First-principles data

At the r²SCAN+D3(BJ) level, a neutral Nb vacancy (4-fold site) in Nb5Si2P (space group Fmmm) (32-atom cell, from the pure elements) shows a defect formation energy of 2.15 eV.
According to DFT-PBEsol, a neutral In vacancy in InAl3P4 (space group P-4m2) (64-atom cell, from the pure elements) has a defect formation energy of 3.99 eV.
According to DFT-r2SCAN, a neutral O vacancy in Ba2AlTaO6 (space group Fm-3m) (40-atom cell, from the pure elements) has a defect formation energy of 7.01 eV.
According to DFT-r2SCAN, the point defect V(Li)^{0} (site 3 of 3) in ULi2S3 (space group C2/m) (36-atom cell, from the pure elements) (remark: doubtful: it includes the strain energy of another functional's geometry) has a defect formation energy of 2.21 eV.
According to r²SCAN+D4, the point defect O(i)^{0} in Bi2InSr (space group P4/mmm) (32-atom cell, from the pure elements) has a defect formation energy of -2.27 eV.
According to DFT-HSE06, a neutral Mg vacancy in MgPtPdAg (space group Pmmm) (32-atom cell, from the pure elements) (remark: doubtful: it includes the strain energy of another functional's geometry) has a defect formation energy of 3.39 eV.
According to DFT-HSE06, the point defect P(In)^{0} (site 1 of 2) in GaIn2P3 (space group Pmn21) (24-atom cell, from the pure elements) (remark: doubtful: it includes the strain energy of another functional's geometry) has a defect formation energy of 2.72 eV.
At the r²SCAN-L level, the point defect V(C)^{0} (site 1 of 2) in Hf4C3Ge (space group P63/mmc) (48-atom cell, from the pure elements) (remark: doubtful: it includes the strain energy of another functional's geometry) shows a defect formation energy of 2.47 eV.
At the DFT-PBEsol level, the point defect N(i)^{0} in Al8CaSr3 (space group P3m1) (36-atom cell, from the pure elements) shows a defect formation energy of -0.85 eV.
According to r²SCAN+rVV10, a neutral Ir-on-Fe antisite in Fe2Ir9Rh (space group P4/mmm) (48-atom cell, from the pure elements) (remark: doubtful: it includes the strain energy of another functional's geometry) has a defect formation energy of 0.15 eV.
According to DFT (LDA), a neutral V vacancy (site 2 of 2) in V5RuSi2 (space group P-4m2) (32-atom cell, from the pure elements) (remark: doubtful: it includes the strain energy of another functional's geometry) has a defect formation energy of 3.40 eV.
At the SevenNet-l3i5 (machine-learned potential) level, the point defect V(Fe)^{0} in FeRu2HfC (space group P4/mmm) (30-atom cell, from the pure elements) shows a defect formation energy of 1.04 eV.